{"formula": "methylated amorphous SiO2 with 2.8 × 10¹⁴ Si-CH3/cm² and 1.4 × 10¹⁴ OH/cm² (SiOCH model)", "case": "bis(cyclopentadienyl)ruthenium adsorbed, 1.45 nm² periodic slab, gas held at 10 Pa", "xc": "transition-state theory on r2SCAN+rVV10", "remark": "not checked against measurements; one patch of a glass that a learned potential made; the slab may have a lower form", "log10 θ_mol,eq (fractional, non-reactive) at 250 °C": -6.1}